First-principles data

transformation of surface-bound Mo(NH2)Cl4 into surface-bound Mo(HCl)(NH)Cl3 on the Mo/N-terminated (001) facet of β-phase Mo2N by optB88-vdW//rev-vdW-DF2 (remark: this method puts whole depositions too far uphill) -> reaction energy at infinite separation of the adsorbed species 1.36 eV